crystal  symmetry  functional  formation energy [eV per atom]
Zr3SnH  Pm-3m  HSE06  -0.51